{"compound": "amorphous Si₃N₄ slab bearing 4.3 NH₂ and 4.3 NH per square nanometer of surface", "system": "band of the Si-N stretch of NH2 bonded to Si (mixed with the motion of the slab's own bonds; wag of NH2 bonded to Si; 6 modes per cell), A_cell = 1.2 nm²", "method": "rev-vdW-DF2", "remark": "not checked against measurements; one small patch, and a learned potential made the glass", "infrared intensity I_⊥ (per cell, field perpendicular to the surface plane) [km/mol]": 130}
{"compound": "hydroxylated α-cristobalite SiO₂(101) (single silanols, 4.9 OH/nm²)", "system": "band of the skeletal bend at N bonded to two C and Si (mixed with the skeletal bend at Si bonded to two C, N and O; one mode per cell) at the reacting site after the step O-H* + SiMe2(NMe2)2 → O-SiMe2(NMe2)* + HNMe2, A_cell = 1.6 nm²", "method": "r2SCAN+rVV10", "remark": "not checked against measurements; the product may have lower forms; less sure, as it couples to atoms that were held", "infrared intensity I_⊥ (per cell, field perpendicular to the surface plane) [km/mol]": 42}